DFT results

r2SCAN+rVV10 gives antipolar orthorhombic (Pbca) ZrO2 doped with 6.25 cat.% Lu, charge-compensated by oxygen vacancies on 1.56% of the O sites (zero external stress, random alloy modelled by one Zr30Lu2O63 SQS) (remark: not checked against measurements) a min(a_pc, b_pc, c_pc) of 5.043 Å, a middle pseudocubic lattice parameter of 5.107 Å and a long-axis lattice parameter of the pseudocubic cell of 5.266 Å.
ωB97M-V//ωB97X-D3(BJ) gives the gas-phase dissociative electron attachment e⁻ + HfMeCl → HfCl⁻ + CH3 (remark: not checked against measurements) a thermochemical onset at 0 K of 2.75 eV.